1. α-Al2O3, N_O-N_O associate, charge -1, spin 1/2, about C1 symmetry: DFT-HSE06 total spin-up minus spin-down population of the Al atoms 0.04 electrons, total spin-up minus spin-down population of the N atoms 0.88 electrons, total spin-up minus spin-down population of the O atoms 0.07 electrons